DFT results

Compound & System & Functional & Remark & Result \\
\hline
the transition state of the gas-phase silylation SiH3N(CH3)2 + SiH4 → CH3N(CH3)SiH2SiH3 + H2 & singlet path & ωB97X-D3(BJ) & - & H-H distance (forming bond) 1.05 Å; H-H Mayer bond order (forming bond) 0.38 \\
gas-phase reaction NH3 + SiH(OSiH3)3 → H2 + Si(NH2)(OSiH3)3 & second reactant: a molecular model of a hydride; surface modeled: silica & ωB97X-D3(BJ) & - & H-H distance (new bond in the first product) 0.76 Å; H-H Mayer bond order (new bond in the first product) 1.00; Si-N distance (new bond in the second product) 1.70 Å; Si-N Mayer bond order (new bond in the second product) 1.31; Hirshfeld charge on the Si at the reaction site in the second product 0.58 e \\
intermediate of the gas-phase oxidative addition Ru(cod)(CO)2 + H2 → RuH2(cod)(CO)2 & singlet, with both the old and the new bonds; cod: 1,5-cyclooctadiene & ωB97X-D3(BJ) & - & H-H distance (bond that the reaction breaks) 0.94 Å; H-H Mayer bond order (bond that the reaction breaks) 0.52; Ru-H distance (shorter bond that the reaction forms) 1.71 Å; Ru-H Mayer bond order (shorter bond that the reaction forms) 0.41; Ru-H distance (longer bond that the reaction forms) 1.72 Å; Ru-H Mayer bond order (longer bond that the reaction forms) 0.43 \\
reactant complex of the gas-phase reaction MoH2Cp2 + Si(OH)(NH2)3 → MoH(OSi(NH2)3)Cp2 + H2 & singlet; second reactant: a molecular model of a silanol on nitride; surface modeled: silicon nitride & ωB97X-D3(BJ) & - & H-H distance (bond that the reaction forms) 1.83 Å; H-H Mayer bond order (bond that the reaction forms) 0.05 \\
the reactant complex of the gas-phase protolysis WH2Cp2 + HCOOH → WH(HCOO)Cp2 + H2 & singlet & ωB97X-D3(BJ) & - & H-H distance (bond that the reaction forms) 1.75 Å; H-H Mayer bond order (bond that the reaction forms) 0.00 \\
vapor-phase reaction of the acetylacetonate complex Cu(acac) with H2 yielding CuH2(acac) & acac: acetylacetonate & ωB97X-D3(BJ) & a species has a lower, rearranged form; a species is a high-lying triplet, not what would really form & H-H distance (broken bond, in the product) 2.03 Å; H-H Mayer bond order (broken bond, in the product) 0.04; Cu-H distance (shorter new bond in the product) 1.59 Å; Cu-H Mayer bond order (shorter new bond in the product) 0.69; Cu-H distance (longer new bond in the product) 1.63 Å; Cu-H Mayer bond order (longer new bond in the product) 0.62 \\
gas-phase oxidative addition Ir(hfac)(CO) + H2 → IrH2(hfac)(CO) & hfac: hexafluoroacetylacetonate & ωB97X-D3(BJ) & - & H-H distance (broken bond, in the product) 1.59 Å; H-H Mayer bond order (broken bond, in the product) 0.09; Ir-H distance (new bond in the product) 1.55 Å; Ir-H Mayer bond order (new bond in the product) 0.89; Hirshfeld charge on the Ir in the product 0.16 e \\
SiH3N(CH3)2···HCl precursor complex on the gas-phase protolysis pathway to SiH2ClN(CH3)2 + H2 & singlet state & ωB97X-D3(BJ) & - & H-H distance (bond that the reaction forms) 3.03 Å; H-H Mayer bond order (bond that the reaction forms) 0.00 \\
the reactant complex of the gas-phase reaction MoH2Cp2 + SiH3OH → MoH(OSiH3)Cp2 + H2 & singlet; second reactant: a molecular model of a lone silanol, in its smallest model; surface modeled: silica & ωB97X-D3(BJ) & - & H-H distance (bond that the reaction forms) 1.96 Å; H-H Mayer bond order (bond that the reaction forms) 0.00 \\
the transition state of the gas-phase addition MoOF4 + H2 → MoH(OH)F4 & singlet path & ωB97X-D3(BJ) & - & H-H distance (breaking bond) 1.16 Å; H-H Mayer bond order (breaking bond) 0.28; Mo-H distance (forming bond) 1.83 Å; Mo-H Mayer bond order (forming bond) 0.69; H-O distance (forming bond) 1.17 Å; H-O Mayer bond order (forming bond) 0.48 \\
transition structure for gas-phase silyl-group transfer between SiH3N(CH3)2 and SiH2Cl2 to form CH3N(CH3)SiH2SiHCl2 and H2 & reaction path with 2S+1 = 1 & ωB97X-D3(BJ) & - & H-H distance (forming bond) 1.02 Å; H-H Mayer bond order (forming bond) 0.39 \\
transition state of the gas-phase oxidative addition WCp2 + H2 → WH2Cp2 & reaction path with 2S+1 = 1 & ωB97X-D3(BJ) & spin-contaminated & H-H distance (breaking bond) 0.77 Å; H-H Mayer bond order (breaking bond) 0.91; W-H distance (shorter forming bond) 2.69 Å; W-H Mayer bond order (shorter forming bond) 0.08; W-H distance (longer forming bond) 2.74 Å; W-H Mayer bond order (longer forming bond) 0.07 \\
the gas-phase oxidative addition Ir(EtCp) + H2 → IrH2(EtCp) & - & ωB97X-D3(BJ) & - & H-H distance (broken bond, in the product) 2.10 Å; H-H Mayer bond order (broken bond, in the product) 0.00; Ir-H distance (new bond in the product) 1.61 Å; Ir-H Mayer bond order (new bond in the product) 0.93; Hirshfeld charge on the Ir in the product 0.07 e \\
transition structure for gas-phase silyl-group transfer between SiH(CH3)3 and SiH4 to form CH3Si(CH3)2SiH3 and H2 & reaction path with 2S+1 = 1 & ωB97X-D3(BJ) & - & H-H distance (forming bond) 0.93 Å; H-H Mayer bond order (forming bond) 0.51 \\
the gas-phase abstraction SiH2I2 + H → SiHI2 + H2 & - & ωB97X-D3(BJ) & - & H-H distance (new bond in the second product) 0.76 Å; H-H Mayer bond order (new bond in the second product) 1.00 \\
the gas-phase oxidative addition Ir(Me-amd)(CO)2 + H2 → IrH2(Me-amd)(CO)2 & Me-amd: N,N'-dimethylacetamidinate & ωB97X-D3(BJ) & - & H-H distance (broken bond, in the product) 2.16 Å; H-H Mayer bond order (broken bond, in the product) 0.02; Ir-H distance (shorter new bond in the product) 1.59 Å; Ir-H Mayer bond order (shorter new bond in the product) 0.88; Ir-H distance (longer new bond in the product) 1.62 Å; Ir-H Mayer bond order (longer new bond in the product) 0.85 \\
transition state of the gas-phase silylation SiH2Cl2 + SiH2Cl2 → SiHCl2SiHCl2 + H2 & reaction path with 2S+1 = 1 & ωB97X-D3(BJ) & - & H-H distance (forming bond) 1.14 Å; H-H Mayer bond order (forming bond) 0.26 \\
transition state for gas-phase addition of H2 to OsO4 to form OsO2(OH)2 & reaction path with 2S+1 = 1 & ωB97X-D3(BJ) & - & H-H distance (breaking bond) 0.91 Å; H-H Mayer bond order (breaking bond) 0.64; H-O distance (forming bond) 1.48 Å; H-O Mayer bond order (forming bond) 0.25 \\
transition state of the gas-phase addition Nb((CH3)3CN)(N(CH3)2)3 + H2 → NbH((CH3)3CNH)(N(CH3)2)3 & reaction path with 2S+1 = 1 & ωB97X-D3(BJ) & - & H-H distance (breaking bond) 1.14 Å; H-H Mayer bond order (breaking bond) 0.39; Nb-H distance (forming bond) 2.04 Å; Nb-H Mayer bond order (forming bond) 0.60; H-N distance (forming bond) 1.28 Å; H-N Mayer bond order (forming bond) 0.38 \\
intermediate in the gas-phase oxidative addition of H2 to Rh(CH2CHCH2)(CO)2 to give RhH2(CH2CHCH2)(CO)2 & total spin 0, having both the existing and the new bonds & ωB97X-D3(BJ) & - & H-H distance (bond that the reaction breaks) 0.87 Å; H-H Mayer bond order (bond that the reaction breaks) 0.64; Rh-H distance (shorter bond that the reaction forms) 1.76 Å; Rh-H Mayer bond order (shorter bond that the reaction forms) 0.35; Rh-H distance (longer bond that the reaction forms) 1.77 Å; Rh-H Mayer bond order (longer bond that the reaction forms) 0.33 \\
gas-phase reaction HCl + SiH(NH2)3 → H2 + SiCl(NH2)3 & second reactant: a molecular model of a hydride on nitride; surface modeled: silicon nitride & ωB97X-D3(BJ) & - & H-H distance (new bond in the first product) 0.76 Å; H-H Mayer bond order (new bond in the first product) 1.00; Si-Cl distance (new bond in the second product) 2.07 Å; Si-Cl Mayer bond order (new bond in the second product) 1.10; Hirshfeld charge on the Si in the second product 0.44 e \\
gas-phase oxidative addition Ir(EtCp)(CO) + H2 → IrH2(EtCp)(CO) & - & ωB97X-D3(BJ) & - & H-H distance (broken bond, in the product) 1.98 Å; H-H Mayer bond order (broken bond, in the product) 0.03; Ir-H distance (new bond in the product) 1.58 Å; Ir-H Mayer bond order (new bond in the product) 0.88; Hirshfeld charge on the Ir in the product 0.06 e \\
gas-phase oxidative addition Ru(acac)2(CO) + H2 → RuH2(acac)2(CO) & acac: acetylacetonate & ωB97X-D3(BJ) & a species has a lower, rearranged form & H-H distance (broken bond, in the product) 2.70 Å; H-H Mayer bond order (broken bond, in the product) 0.00; Ru-H distance (new bond in the product) 1.60 Å; Ru-H Mayer bond order (new bond in the product) 0.69; Hirshfeld charge on the Ru in the product 0.45 e \\
the transition state of the gas-phase addition MoO2Cl2 + H2 → MoH(O)(OH)Cl2 & singlet path & ωB97X-D3(BJ) & - & H-H distance (breaking bond) 1.10 Å; H-H Mayer bond order (breaking bond) 0.32; Mo-H distance (forming bond) 1.83 Å; Mo-H Mayer bond order (forming bond) 0.61; H-O distance (forming bond) 1.23 Å; H-O Mayer bond order (forming bond) 0.41 \\